First-principles data

Task: estimate the r2SCAN+rVV10 result for Rh 5-mer on Si(111) with a complete CH3 termination of one CH3 on every top Si atom (lowest-energy isomer identified, without surface reaction) (remark: this method missed its lab check; may include a change of the surface itself; rests on an intact structure that is metastable against reacting with the surface).
Answer: energy to split into adsorbed clusters of 3 and 2 atoms 3.75 eV

Q: What does rev-vdW-DF2 give for Rh_5 cluster supported on a MoS2 monolayer (lowest-energy isomer identified, without surface reaction) (remark: the same calculation in r2SCAN+rVV10 missed its lab check; rests on an intact structure that is metastable against reacting with the surface)?
A: The energy to split into adsorbed clusters of 3 and 2 atoms is 1.33 eV.